First-principles data

rVV10 run on cubic ZrTe₂ [Pa-3, #205] finished: mean atomic volume = 31.3 Å^3/atom